Relaxed structures from a DFT study of Ag on N's site in free-standing monolayer h-BN

They can include metastable forms and reference structures, such as a clean host or a free molecule. Learned potentials proposed many of the starting structures, and made any amorphous part.

A slab (AgB81N80, charge +2), relaxed in r2SCAN+rVV10:
162
Lattice="22.4948 0 0 -11.2474 19.4811 0 0 0 16" pbc="T T F"
Ag -0.014 1.447 6.939
B 1.419 2.264 8.426
B 21.073 2.263 8.45
B 11.245 19.284 8.431
N 2.52 1.438 8.569
N 19.974 1.437 8.611
N -1.256 3.629 8.602
N 1.255 3.629 8.587
B 0 4.372 8.649
N -9.983 18.744 8.57
N 9.981 18.744 8.597
B -8.712 19.46 8.616
B 3.8 2.182 8.732
B 2.539 4.365 8.75
B 12.508 17.264 8.731
N -7.495 18.758 8.738
B 8.711 19.46 8.662
B 5.02 -0.002 8.806
N 5.009 1.444 8.811
B 18.695 2.181 8.782
N 3.758 3.613 8.784
N 18.738 3.612 8.821
B 19.956 4.365 8.771
N 0 5.775 8.783
N 2.505 5.78 8.845
B 1.259 6.512 8.85
N -8.744 16.586 8.805
N 11.248 16.585 8.786
B -7.486 17.299 8.802
B 9.986 17.264 8.759
N 7.496 18.758 8.803
B 7.508 0.002 8.923
B 17.476 -0.002 8.876
N 7.502 1.445 8.937
N 17.487 1.444 8.874
B 6.27 2.172 8.896
N 6.254 3.61 8.927
B 5.023 4.343 8.892
B 17.473 4.343 8.924
N -2.505 5.78 8.853
N 5.004 5.775 8.943
B -1.258 6.512 8.85
B 3.766 6.508 8.927
B 18.729 6.509 8.929
N -1.251 7.936 8.913
N 1.252 7.936 8.92
B -2.505 8.666 8.948
B 0.001 8.666 8.934
N -7.497 14.426 8.918
N -4.999 14.43 8.936
N 9.998 14.425 8.945
N 12.498 14.424 8.916
B -6.245 15.142 8.908
B -3.747 15.149 8.941
B 8.744 15.13 8.936
B 11.248 15.125 8.889
B 13.752 15.129 8.884
N -6.249 16.594 8.866
N -3.75 16.596 8.927
N 6.251 16.594 8.944
N 8.745 16.586 8.858
B -4.991 17.312 8.888
B 7.487 17.3 8.87
N -4.998 18.761 8.873
N 4.999 18.761 8.946
B 10.001 0.002 8.987
B 12.495 0.002 9.012
B 14.988 0.002 8.985
N 9.999 1.444 9.002
N 12.497 1.444 9.025
N 14.994 1.445 8.993
B 8.757 2.169 8.985
B 11.248 2.168 9.026
B 13.739 2.169 9.022
B 16.226 2.172 8.953
N 8.751 3.609 9.006
N 11.248 3.609 9.042
N 13.745 3.609 9.035
N 16.242 3.61 8.97
B 7.511 4.335 8.987
B 10.002 4.333 9.037
B 12.494 4.333 9.048
B 14.985 4.336 9.016
N 7.501 5.773 9.015
N 14.994 5.774 9.027
N 17.492 5.775 8.956
B 6.261 6.5 9
B 8.754 6.497 9.045
B 13.741 6.497 9.047
B 16.235 6.501 9.002
N -3.752 7.939 8.958
N 3.753 7.938 8.976
N 6.252 7.937 9.028
N 13.746 7.937 9.044
N 16.244 7.938 9.009
B 2.506 8.665 8.968
B 5.007 8.663 9.017
B 12.496 8.657 9.05
B 14.992 8.66 9.025
B 17.488 8.664 8.987
N -5 10.101 8.986
N -2.5 10.101 8.966
N 0.001 10.099 8.967
N 2.501 10.1 8.999
N 5.001 10.101 9.035
N 12.497 10.1 9.035
N 14.996 10.101 9.011
B -3.752 10.824 8.974
B -1.251 10.826 8.97
B 1.252 10.826 8.99
B 3.753 10.824 9.024
B 6.252 10.821 9.047
B 8.75 10.818 9.05
B 11.248 10.816 9.034
B 13.746 10.817 9.012
B 16.244 10.821 8.991
N -6.249 12.264 8.97
N -3.75 12.265 8.967
N -1.25 12.265 8.977
N 1.251 12.265 9.001
N 3.751 12.265 9.028
N 6.25 12.264 9.04
N 8.749 12.263 9.029
N 11.248 12.262 9.004
N 13.747 12.263 8.983
B -4.999 12.984 8.959
B -2.499 12.987 8.968
B 0.001 12.988 8.99
B 2.5 12.987 9.016
B 5 12.984 9.03
B 7.498 12.978 9.023
B 9.998 12.974 8.997
B 12.498 12.973 8.972
B 14.998 12.978 8.959
N -2.5 14.43 8.961
N 0.001 14.43 8.99
N 2.501 14.43 9.013
N 5.001 14.43 9.014
N 7.499 14.427 8.988
B 3.748 15.149 9.01
B 6.246 15.143 8.985
B -1.249 15.152 8.974
B 1.25 15.152 9.002
N -1.25 16.596 8.973
N 1.251 16.596 9.002
N 3.751 16.596 8.997
B -2.496 17.316 8.952
B 0.001 17.317 8.992
B 2.497 17.316 9.003
B 4.993 17.312 8.964
N -2.499 18.761 8.955
N 0 18.761 9
N 2.5 18.761 9.005
N 9.999 5.773 9.052
N 12.497 5.773 9.057
B 11.248 6.496 9.06
N 8.75 7.937 9.057
N 11.248 7.937 9.061
B 7.504 8.659 9.051
B 10 8.657 9.06
N 7.5 10.1 9.055
N 9.999 10.1 9.053

A slab (AgB81N80, charge +2, net moment 2 μB), relaxed in r2SCAN+rVV10:
162
Lattice="22.4948 0 0 -11.2474 19.4811 0 0 0 16" pbc="T T F"
Ag -0.002 1.443 13.928
B 1.298 2.192 15.617
B 21.196 2.192 15.619
B 11.247 19.428 15.627
N 2.488 1.435 15.738
N 20.007 1.435 15.744
N -1.237 3.601 15.742
N 1.237 3.6 15.74
N -9.997 18.774 15.742
N 9.997 18.774 15.747
B 3.758 2.17 15.817
B 18.737 2.17 15.825
N 3.745 3.605 15.834
N 18.75 3.605 15.84
B 0 4.348 15.775
B 2.508 4.334 15.82
B 19.987 4.334 15.822
N 0 5.771 15.846
N 11.247 16.601 15.838
B 9.998 17.307 15.825
B 12.497 17.307 15.821
N -7.499 18.76 15.843
B -8.732 19.472 15.774
B 8.732 19.472 15.781
B 5.004 0 15.874
B 7.499 0.002 15.933
B 14.996 0.002 15.944
B 17.491 0 15.886
N 4.993 1.443 15.868
N 7.495 1.444 15.932
N 15 1.444 15.942
N 17.502 1.443 15.878
B 6.251 2.166 15.906
B 16.244 2.166 15.915
N 6.246 3.608 15.912
N 16.249 3.608 15.919
B 5.003 4.331 15.888
B 7.499 4.331 15.942
B 14.996 4.331 15.947
B 17.492 4.331 15.894
N -2.497 5.767 15.872
N 2.497 5.767 15.871
N 4.998 5.77 15.913
N 17.497 5.77 15.915
B -3.751 6.495 15.909
B -1.252 6.498 15.878
B 1.252 6.498 15.878
B 3.751 6.495 15.908
B 6.251 6.494 15.942
B 16.244 6.494 15.943
N -3.748 7.934 15.933
N -1.25 7.934 15.915
N 1.25 7.934 15.916
N 3.748 7.934 15.935
B -4.999 8.657 15.95
B -2.501 8.658 15.934
B 0 8.66 15.927
B 2.501 8.658 15.937
B -7.499 12.988 15.947
B 9.999 12.986 15.944
B 12.496 12.986 15.94
N -7.5 14.433 15.929
N -5 14.431 15.949
N 7.501 14.433 15.941
N 9.999 14.433 15.917
N 12.496 14.433 15.912
B -8.748 15.15 15.905
B 8.748 15.15 15.914
B 11.248 15.148 15.891
B -6.25 15.15 15.93
B 6.25 15.15 15.944
N -8.751 16.6 15.868
N -6.25 16.596 15.911
N -3.751 16.596 15.946
N 6.251 16.596 15.925
N 8.751 16.6 15.878
B -7.496 17.312 15.874
B -4.997 17.316 15.923
B 4.998 17.316 15.937
B 7.496 17.313 15.886
N -5 18.761 15.912
N 5.001 18.761 15.925
N 7.499 18.76 15.854
B 9.999 0 15.964
B 12.496 0 15.968
N 9.997 1.444 15.964
N 12.498 1.444 15.968
B 8.747 2.165 15.952
B 11.247 2.166 15.97
B 13.748 2.165 15.958
N 8.747 3.608 15.956
N 11.247 3.608 15.973
N 13.748 3.608 15.961
B 9.999 4.329 15.969
B 12.496 4.329 15.971
N 7.497 5.772 15.952
N 9.998 5.772 15.974
N 12.497 5.772 15.975
N 14.998 5.772 15.954
B 8.748 6.493 15.968
B 11.247 6.495 15.977
B 13.747 6.493 15.969
N 6.248 7.936 15.957
N 8.748 7.937 15.973
N 11.248 7.937 15.979
N 13.747 7.937 15.972
N 16.247 7.936 15.955
B 4.999 8.657 15.954
B 7.499 8.66 15.969
B 9.999 8.658 15.977
B 12.496 8.658 15.976
B 14.996 8.66 15.966
N -4.999 10.1 15.958
N -2.5 10.1 15.952
N 0 10.099 15.95
N 2.5 10.1 15.957
N 4.999 10.1 15.966
N 7.499 10.101 15.972
N 9.998 10.102 15.973
N 12.497 10.102 15.971
N 14.997 10.101 15.966
B -6.25 10.822 15.962
B -3.749 10.824 15.958
B -1.249 10.822 15.957
B 1.249 10.822 15.96
B 3.75 10.824 15.966
B 6.25 10.822 15.97
B 8.747 10.822 15.97
B 11.248 10.824 15.967
B 13.748 10.822 15.965
N -6.249 12.266 15.957
N -3.75 12.265 15.962
N -1.25 12.265 15.967
N 1.25 12.265 15.971
N 3.75 12.265 15.972
N 6.25 12.266 15.968
N 8.749 12.267 15.959
N 11.248 12.267 15.952
N 13.746 12.267 15.952
B -4.998 12.986 15.957
B -2.501 12.986 15.965
B 0 12.988 15.971
B 2.501 12.986 15.973
B 4.998 12.986 15.969
B 7.499 12.988 15.957
N -2.5 14.431 15.965
N 0 14.43 15.975
N 2.5 14.431 15.974
N 5 14.431 15.962
B -3.75 15.153 15.954
B -1.249 15.151 15.97
B 1.249 15.151 15.975
B 3.75 15.153 15.966
N -1.25 16.595 15.968
N 1.25 16.595 15.974
N 3.751 16.596 15.959
B -2.501 17.317 15.957
B 0 17.318 15.972
B 2.501 17.317 15.966
N -2.5 18.76 15.953
N 0 18.76 15.971
N 2.5 18.76 15.962

A slab (AgB81N80), relaxed in r2SCAN+rVV10:
162
Lattice="22.4948 0 0 -11.2474 19.4811 0 0 0 16" pbc="T T F"
Ag 0.007 1.446 6.816
B 1.376 2.237 8.246
N 2.519 1.463 8.64
N 1.277 3.614 8.64
B 3.769 2.181 8.78
N 3.773 3.621 8.765
B 2.524 4.338 8.78
B 2.469 0.053 8.919
N 5.004 1.457 8.919
N 6.263 3.617 8.929
B 0.031 4.277 8.919
B 5.018 4.34 8.874
N 2.515 5.769 8.919
N 5.014 5.78 8.93
B 4.985 0.017 8.985
B 7.49 0.007 9.038
N 7.501 1.45 9.009
B 6.256 2.175 8.953
B 8.752 2.17 9.031
N 8.759 3.614 9.024
B 7.512 4.337 8.985
N 0.018 5.728 9.017
N 7.512 5.78 9.001
B 1.258 6.473 8.986
B 3.762 6.495 8.954
B 6.262 6.501 8.986
B 8.761 6.501 9.047
N 1.254 7.918 9.041
N 3.757 7.935 9.011
N 6.259 7.943 9.026
B 2.502 8.648 9.04
B 5.006 8.659 9.033
N -7.527 18.797 9.017
N -5.013 18.773 9.04
B 9.991 0.002 9.069
B 22.373 0.176 9.102
N 9.999 1.446 9.059
N 12.497 1.442 9.09
N 14.996 1.437 9.106
N 17.497 1.428 9.102
N 19.998 1.401 9.08
B 21.336 1.971 9.102
B 18.759 2.137 9.103
B 11.25 2.166 9.077
B 13.749 2.162 9.104
B 16.251 2.154 9.114
N -1.165 3.474 9.097
N 11.257 3.61 9.081
N 13.758 3.605 9.116
N 16.264 3.596 9.134
N 18.778 3.573 9.138
B -2.434 4.241 9.134
B 10.009 4.334 9.058
B 12.509 4.33 9.105
B 15.013 4.322 9.135
B 17.524 4.306 9.148
N -2.46 5.705 9.141
N 10.011 5.778 9.068
N 12.511 5.774 9.119
B -1.227 6.452 9.105
B 11.261 6.499 9.103
B 13.762 6.493 9.144
N -1.238 7.904 9.126
N 8.76 7.945 9.07
N 11.26 7.944 9.119
B 0.004 8.637 9.093
B 7.508 8.665 9.061
B 10.009 8.667 9.104
B 12.509 8.665 9.146
N -0.001 10.084 9.108
N 2.498 10.091 9.07
N 5.002 10.101 9.063
N 7.505 10.108 9.085
N 10.006 10.112 9.121
B -1.251 10.809 9.133
B 1.246 10.81 9.092
B 3.747 10.816 9.073
B 6.251 10.824 9.081
B 8.755 10.832 9.109
B 11.255 10.837 9.146
N -1.257 12.256 9.13
N 1.242 12.255 9.099
N 3.743 12.259 9.087
N 6.248 12.266 9.095
N 8.752 12.276 9.12
B -2.507 12.983 9.142
B -0.008 12.979 9.112
B 2.491 12.978 9.093
B 4.993 12.981 9.092
B 7.497 12.991 9.109
B 10 13.005 9.138
N -2.512 14.429 9.13
N -0.012 14.424 9.107
N 2.488 14.422 9.094
N 4.988 14.422 9.096
N 7.493 14.433 9.11
N 9.997 14.451 9.138
B -1.262 15.149 9.111
B 1.238 15.145 9.097
B 3.737 15.143 9.094
B 6.237 15.143 9.1
B -3.762 15.158 9.132
B 8.741 15.161 9.118
N -6.272 16.621 9.126
N -3.764 16.602 9.107
N -1.263 16.594 9.097
N 1.236 16.589 9.093
N 3.734 16.586 9.093
N 6.23 16.583 9.096
N 8.735 16.603 9.104
N 11.234 16.641 9.14
N -8.786 16.662 9.142
B -5.015 17.331 9.092
B -2.512 17.319 9.09
B -0.012 17.314 9.09
B 2.485 17.31 9.092
B 4.981 17.306 9.094
B 7.476 17.302 9.096
B 9.981 17.342 9.105
B -10.041 17.417 9.135
B -7.523 17.357 9.105
N 4.979 18.749 9.094
N 7.462 18.739 9.091
N -2.509 18.763 9.067
N -0.009 18.758 9.083
N 2.487 18.754 9.092
N 9.963 18.783 9.08
N -10.071 18.899 9.098
B 1.241 19.479 9.088
B 3.736 19.475 9.097
B 6.225 19.469 9.095
B 8.699 19.453 9.09
N 17.52 5.748 9.166
N 15.013 5.766 9.152
B -3.715 6.45 9.162
B 16.268 6.48 9.167
N -3.73 7.903 9.17
N 13.759 7.938 9.158
N 16.261 7.926 9.178
B -4.981 8.64 9.179
B -2.487 8.633 9.154
B 15.01 8.657 9.174
N -4.994 10.091 9.181
N -2.497 10.083 9.155
N 12.505 10.111 9.159
N 15.002 10.105 9.182
B -6.244 10.826 9.184
B -3.746 10.814 9.168
B 13.753 10.835 9.175
N -6.255 12.276 9.182
N -3.756 12.262 9.163
N 11.25 12.283 9.154
N 13.745 12.284 9.179
B -7.505 13.011 9.179
B -5.005 12.994 9.168
B 12.496 13.013 9.169
N -5.014 14.442 9.155
N -7.518 14.463 9.171
N 12.488 14.463 9.168
B -8.769 15.204 9.163
B -6.264 15.175 9.154
B 11.241 15.188 9.151

A slab (AgB81N80), relaxed in r2SCAN+rVV10:
162
Lattice="22.4948 0 0 -11.2474 19.4811 0 0 0 16" pbc="T T F"
N 4.976 5.749 6.834
N 7.483 5.767 6.848
B 3.716 6.45 6.838
B 6.229 6.481 6.833
N 3.732 7.904 6.829
N 6.235 7.927 6.823
N 8.737 7.939 6.845
B 2.488 8.634 6.845
B 4.983 8.641 6.821
B 7.486 8.658 6.827
N 2.499 10.083 6.841
N 4.995 10.092 6.817
N 7.494 10.105 6.82
N 9.992 10.112 6.847
B 3.748 10.814 6.827
B 6.245 10.826 6.815
B 8.743 10.836 6.829
N 3.757 12.263 6.831
N 6.257 12.276 6.816
N 8.752 12.285 6.824
B 2.508 12.984 6.848
B 5.007 12.995 6.826
B 7.507 13.012 6.82
B 10 13.013 6.836
N 5.015 14.442 6.837
N 7.519 14.464 6.828
N 10.008 14.464 6.836
B 6.266 15.176 6.841
B 8.77 15.205 6.838
B 10.008 -0.001 6.903
B 12.506 0.002 6.922
B 0.124 0.177 6.902
N 2.498 1.402 6.925
N 4.999 1.429 6.899
N 7.5 1.438 6.89
N 9.999 1.443 6.904
N 12.497 1.446 6.936
B 1.16 1.971 6.901
B 3.737 2.138 6.899
B 6.245 2.154 6.884
B 8.747 2.163 6.891
B 11.246 2.167 6.919
N 1.166 3.475 6.906
N 3.718 3.574 6.863
N 6.232 3.597 6.865
N 8.738 3.606 6.882
N 11.24 3.611 6.919
B 2.436 4.242 6.868
B 4.972 4.306 6.852
B 7.484 4.323 6.864
B 9.988 4.331 6.894
B 12.488 4.335 6.945
N 2.462 5.706 6.86
N 9.986 5.775 6.884
N 12.486 5.779 6.938
B 1.228 6.453 6.897
B 8.734 6.494 6.858
B 11.235 6.5 6.903
N 1.24 7.904 6.875
N 11.237 7.945 6.888
N 13.736 7.946 6.942
B -0.003 8.638 6.909
B 9.987 8.666 6.859
B 12.487 8.668 6.906
N -5 10.102 6.947
N -2.497 10.092 6.935
N 0.003 10.085 6.891
N 12.49 10.113 6.889
N 14.991 10.109 6.928
B -6.25 10.825 6.93
B -3.746 10.817 6.933
B -1.245 10.811 6.908
B 1.252 10.81 6.863
B 11.242 10.837 6.862
B 13.742 10.833 6.902
N -6.246 12.267 6.914
N -3.742 12.259 6.916
N -1.241 12.256 6.896
N 1.259 12.256 6.861
N 11.246 12.284 6.853
N 13.745 12.277 6.89
B -7.496 12.992 6.9
B -4.991 12.982 6.913
B -2.489 12.979 6.905
B 0.01 12.979 6.879
B 12.497 13.006 6.871
N -7.491 14.434 6.898
N -4.986 14.423 6.907
N -2.486 14.423 6.9
N 0.013 14.424 6.882
N 2.513 14.43 6.858
N 12.5 14.452 6.871
B -6.235 15.144 6.905
B -3.735 15.144 6.904
B -1.236 15.146 6.893
B 1.263 15.15 6.876
B -8.739 15.162 6.89
B 3.763 15.159 6.857
B 11.255 15.189 6.856
N -8.734 16.604 6.904
N -6.228 16.584 6.908
N -3.732 16.587 6.903
N -1.235 16.59 6.896
N 1.264 16.594 6.889
N 3.766 16.603 6.882
N 6.273 16.622 6.869
N 11.263 16.642 6.866
N 8.788 16.663 6.858
B -9.979 17.343 6.902
B -7.474 17.303 6.91
B -4.98 17.307 6.906
B -2.484 17.311 6.9
B 0.014 17.315 6.897
B 2.514 17.32 6.898
B 5.017 17.332 6.901
B 7.525 17.358 6.892
B 10.043 17.418 6.868
N -7.461 18.739 6.914
N -4.978 18.75 6.905
N -9.961 18.784 6.926
N -2.485 18.755 6.9
N 0.011 18.759 6.906
N 2.51 18.764 6.924
N 10.072 18.9 6.904
B -8.697 19.453 6.915
B -6.224 19.469 6.907
B -3.734 19.476 6.899
B 15.006 0.008 6.956
B 17.511 0.018 7.013
N 14.995 1.451 6.989
B 13.744 2.171 6.968
B 16.24 2.176 7.049
N 13.738 3.614 6.979
B 14.984 4.338 7.022
N -0.017 5.729 6.987
N 14.984 5.781 7.01
B -1.256 6.474 7.02
B 13.735 6.502 6.963
B 16.234 6.502 7.026
N -3.755 7.936 6.999
N -1.253 7.919 6.964
N 16.237 7.944 6.987
B -2.5 8.648 6.967
B 14.988 8.666 6.952
B 17.491 8.66 6.978
N 5.014 18.774 6.955
N 7.529 18.798 6.982
B 20.027 0.053 7.082
N 17.492 1.458 7.082
N 16.233 3.618 7.077
B -0.029 4.277 7.085
B 17.478 4.341 7.134
N -2.513 5.77 7.089
N 17.482 5.781 7.081
B 18.734 6.496 7.056
B 18.727 2.182 7.223
N 18.723 3.622 7.241
B 19.973 4.338 7.226
N 19.977 1.464 7.362
N -1.276 3.615 7.365
B 21.12 2.237 7.757
Ag -0.005 1.445 9.185

A slab (AgB81N80, charge +1, net moment 1 μB), relaxed in r2SCAN+rVV10:
162
Lattice="22.4948 0 0 -11.2474 19.4811 0 0 0 16" pbc="T T F"
Ag -0.003 1.438 6.974
B 1.306 2.197 8.64
B 11.246 19.416 8.647
B 21.192 2.195 8.659
N 2.489 1.436 8.766
N 20.007 1.435 8.782
B 3.761 2.171 8.842
N -1.238 3.601 8.775
N 1.239 3.603 8.759
B 0 4.349 8.799
B 2.511 4.337 8.835
N -9.997 18.772 8.774
N 9.996 18.771 8.773
B -8.731 19.471 8.805
B 8.731 19.471 8.811
B 5.006 0 8.912
B 17.489 0 8.92
N 4.994 1.444 8.898
N 17.502 1.443 8.916
B 6.253 2.167 8.934
B 18.734 2.17 8.864
N 3.746 3.606 8.851
N 6.247 3.608 8.933
N 18.75 3.605 8.88
B 5.006 4.333 8.904
B 17.49 4.333 8.938
B 19.985 4.336 8.859
N -2.497 5.767 8.91
N 0 5.771 8.869
N 2.498 5.768 8.883
N 4.998 5.771 8.924
B -1.253 6.5 8.91
B 1.253 6.5 8.895
B 3.754 6.497 8.918
N 1.25 7.934 8.935
N 3.749 7.934 8.946
N 9.999 14.432 8.948
B 8.748 15.146 8.94
B 11.248 15.144 8.927
N -8.751 16.599 8.913
N 8.751 16.599 8.904
N 11.247 16.599 8.872
B -7.495 17.311 8.919
B 7.494 17.31 8.913
B 9.997 17.302 8.854
B 12.498 17.303 8.858
N -7.5 18.76 8.881
N 7.499 18.76 8.884
B 7.501 0.001 8.976
B 9.998 0.001 9.01
B 12.497 0.001 9.013
B 14.994 0.001 8.984
N 7.496 1.444 8.968
N 9.997 1.444 9.006
N 12.498 1.444 9.012
N 15 1.444 8.983
B 8.75 2.166 8.988
B 11.248 2.166 9.011
B 13.746 2.166 9.002
B 16.243 2.167 8.956
N 8.747 3.608 8.987
N 11.248 3.608 9.012
N 13.748 3.608 9.006
N 16.249 3.607 8.963
B 7.502 4.331 8.965
B 9.999 4.331 9.003
B 12.496 4.331 9.014
B 14.994 4.331 8.993
N 7.498 5.772 8.97
N 9.998 5.772 9.005
N 12.498 5.772 9.018
N 14.998 5.772 9.004
N 17.497 5.77 8.963
B 6.253 6.496 8.955
B 8.75 6.495 8.992
B 11.248 6.494 9.015
B 13.745 6.495 9.017
B 16.243 6.495 8.995
B 18.742 6.496 8.954
N -3.749 7.934 8.983
N -1.25 7.934 8.95
N 6.249 7.936 8.969
N 8.748 7.936 8.996
N 11.248 7.937 9.017
N 13.747 7.936 9.024
N 16.247 7.935 9.012
B -5.001 8.659 9.007
B -2.502 8.66 8.98
B 0 8.661 8.957
B 2.502 8.66 8.953
B 5.002 8.659 8.966
B 7.5 8.658 8.986
B 9.999 8.658 9.007
B 12.497 8.658 9.022
B 14.995 8.658 9.023
N -4.999 10.1 9.021
N -2.5 10.099 9.004
N 0 10.099 8.986
N 2.5 10.1 8.978
N 5 10.1 8.98
N 7.499 10.101 8.99
N 9.998 10.101 9.004
N 12.497 10.101 9.018
N 14.996 10.101 9.026
B -6.25 10.822 9.025
B -3.75 10.823 9.019
B -1.25 10.823 9.004
B 1.251 10.823 8.991
B 3.751 10.823 8.985
B 6.25 10.822 8.987
B 8.749 10.821 8.994
B 11.248 10.821 9.006
B 13.746 10.821 9.02
N -6.25 12.266 9.022
N -3.75 12.265 9.026
N -1.25 12.265 9.019
N 1.25 12.265 9.008
N 3.75 12.265 8.996
N 6.25 12.266 8.987
N 8.749 12.266 8.984
N 11.248 12.266 8.991
N 13.746 12.266 9.008
B -7.499 12.985 9.007
B -5 12.986 9.022
B -2.5 12.987 9.025
B 0 12.987 9.018
B 2.5 12.987 9.006
B 5 12.986 8.991
B 7.499 12.985 8.98
B 9.998 12.983 8.976
B 12.497 12.983 8.987
N -7.501 14.432 8.986
N -5.001 14.431 9.012
N -2.501 14.431 9.025
N 0 14.43 9.024
N 2.501 14.431 9.011
N 5.001 14.431 8.988
N 7.501 14.432 8.964
N 12.496 14.432 8.957
B -6.248 15.149 8.989
B 6.248 15.149 8.969
B 13.747 15.147 8.954
B -3.749 15.151 9.015
B -1.25 15.152 9.025
B 1.25 15.152 9.019
B 3.749 15.151 8.998
N -6.251 16.596 8.963
N -3.751 16.596 9.003
N -1.251 16.596 9.022
N 1.251 16.596 9.019
N 3.751 16.596 8.994
N 6.251 16.596 8.952
B -4.997 17.316 8.975
B -2.499 17.317 9.01
B 0 17.317 9.021
B 2.499 17.317 9.007
B 4.997 17.315 8.969
N -5.001 18.762 8.956
N -2.501 18.761 9.001
N 0 18.761 9.018
N 2.501 18.761 9.004
N 5.001 18.761 8.96

A slab (AgB81N80, charge +2), relaxed in HSE06:
162
Lattice="22.4557 0 0 -11.2278 19.4472 0 0 0 16" pbc="T T F"
Ag 0.006 1.438 6.888
B 1.406 2.251 8.479
B 21.051 2.252 8.471
B 11.229 19.265 8.478
N 2.511 1.434 8.621
N 19.945 1.435 8.604
N -1.25 3.618 8.608
N 1.251 3.618 8.613
N -9.967 18.716 8.621
N 9.968 18.716 8.609
B 0 4.363 8.663
B -8.697 19.427 8.677
B 8.698 19.427 8.657
B 17.446 -0.001 8.849
N 17.458 1.442 8.845
B 3.79 2.176 8.781
B 18.666 2.177 8.761
N 3.749 3.605 8.818
N 18.706 3.605 8.804
B 2.532 4.355 8.773
B 19.923 4.355 8.765
N 0 5.764 8.79
N 8.73 16.559 8.85
N 11.228 16.558 8.817
B 9.971 17.238 8.769
B 12.485 17.238 8.782
N -7.484 18.726 8.81
N 7.483 18.726 8.781
B 5.009 -0.001 8.88
N 4.998 1.442 8.871
B 16.198 2.168 8.931
B 5.012 4.334 8.925
B 17.443 4.334 8.913
N -2.5 5.768 8.854
N 2.5 5.768 8.856
B -1.256 6.5 8.86
B 1.256 6.5 8.859
B 3.758 6.496 8.939
B 18.697 6.496 8.941
N -1.249 7.922 8.936
N 1.249 7.922 8.932
B 8.729 15.105 8.935
B 11.228 15.1 8.926
N -8.73 16.559 8.875
N 6.239 16.566 8.922
B -7.475 17.27 8.882
B 4.983 17.283 8.946
B 7.474 17.27 8.851
N 4.99 18.729 8.922
B 7.494 0.002 9.001
B 12.473 0.002 9.04
B 14.961 0.002 8.973
N 7.487 1.443 9.003
N 12.475 1.442 9.049
N 14.968 1.443 8.98
B 6.257 2.168 8.954
B 8.74 2.165 9.043
B 13.715 2.165 9.028
N 6.241 3.604 8.972
N 13.721 3.603 9.047
N 16.214 3.604 8.956
B 7.496 4.328 9.031
B 14.959 4.328 9.021
N 4.994 5.764 8.964
N 14.968 5.763 9.048
N 17.461 5.764 8.961
B 6.248 6.489 9.025
B 16.207 6.489 9.026
N -3.746 7.924 8.993
N 3.745 7.924 8.984
N 6.24 7.924 9.046
B -2.501 8.65 8.988
B 4.997 8.648 9.027
B 17.458 8.648 9.041
B 0 8.651 8.958
B 2.501 8.65 8.978
N -2.496 10.082 9.028
N 0 10.081 9.005
N 2.496 10.082 9.013
N 4.992 10.084 9.042
B -1.249 10.806 9.029
B 1.249 10.806 9.021
B 3.745 10.805 9.033
N 1.248 12.243 9.04
N 3.744 12.244 9.037
N 6.239 12.243 9.04
N 8.733 12.242 9.046
B 2.495 12.965 9.039
B 4.99 12.962 9.03
B 7.485 12.956 9.025
B 9.98 12.952 9.026
B 12.475 12.952 9.037
N -7.486 14.402 9.011
N -4.992 14.405 9.043
N 2.496 14.406 9.035
N 4.992 14.405 9.007
N 7.485 14.402 8.979
N 9.98 14.401 8.964
N 12.475 14.401 8.977
B -6.235 15.117 9.008
B -3.742 15.123 9.045
B 1.247 15.125 9.045
B 3.741 15.123 9.013
B 6.235 15.117 8.971
B 13.727 15.105 8.959
N -6.24 16.566 8.96
N -3.745 16.568 9.027
N 1.248 16.567 9.041
N 3.744 16.567 8.993
B -4.984 17.283 8.982
B -2.493 17.286 9.04
B 2.492 17.286 9.017
N -4.991 18.729 8.956
N -2.496 18.729 9.035
N 2.496 18.729 9.013
B 9.983 0.002 9.051
N 9.981 1.442 9.058
B 11.228 2.164 9.066
N 8.734 3.603 9.057
N 11.228 3.603 9.081
B 9.984 4.325 9.082
B 12.472 4.325 9.078
N 7.487 5.764 9.051
N 9.981 5.763 9.096
N 12.475 5.763 9.095
B 8.738 6.486 9.084
B 11.228 6.484 9.105
B 13.718 6.485 9.085
N 8.734 7.923 9.093
N 11.228 7.923 9.112
N 13.722 7.923 9.099
N 16.216 7.923 9.056
B 7.49 8.644 9.074
B 9.982 8.642 9.104
B 12.474 8.642 9.109
B 14.966 8.644 9.087
N -4.992 10.083 9.064
N 7.486 10.083 9.072
N 9.981 10.083 9.094
N 12.475 10.083 9.102
N 14.969 10.083 9.092
B -3.746 10.805 9.055
B 6.24 10.803 9.054
B 8.734 10.799 9.075
B 11.228 10.798 9.088
B 13.721 10.799 9.091
B 16.215 10.802 9.079
N -6.239 12.243 9.071
N -3.744 12.244 9.065
N -1.248 12.243 9.051
N 11.228 12.242 9.055
N 13.722 12.242 9.066
B -4.991 12.962 9.063
B -2.496 12.965 9.06
B 0 12.965 9.05
B 14.971 12.956 9.054
N -2.497 14.406 9.059
N 0 14.405 9.055
B -1.247 15.125 9.058
N -1.249 16.567 9.054
B 0 17.287 9.051
N 0 18.728 9.052
